O at the Σ3 (112)[1-10] symmetric tilt grain boundary of bcc Mo, 1 solute atom per 0.73 nm²; PBEsol (remark: only its sign in r2SCAN was checked against measurements); free-surface minus interface segregation energy per solute atom (Rice-Wang, negative = embrittling), with the solute at its as-cleaved surface site -2.47 eV
B solute at the (11-21)[1-100] symmetrical tilt grain boundary in hcp Ru, 1 solute atom per 0.84 nm²; PBEsol (remark: only its sign in r2SCAN was checked against measurements); Rice-Wang ΔW_sep per solute, most favorable free-surface site on either side of the fracture (< 0 embrittling) -1.65 eV
Cl at the Σ11 (332)[1-10] symmetric tilt grain boundary in fcc Cu, one solute atom per 1.20 nm²; RPBE (remark: only its sign in r2SCAN was checked against measurements); free-surface minus interface segregation energy per solute atom (Rice-Wang, negative = embrittling), with the solute at its as-cleaved surface site -1.98 eV
Cu substituting for Ni at the Σ7 (321)[-111] symmetric tilt grain boundary in CsCl-type NiAl, 1 solute atom per 0.92 nm²; RPBE (remark: not checked against measurements); Rice-Wang ΔW_sep per solute, most favorable free-surface site on either side of the fracture (< 0 embrittling) -0.19 eV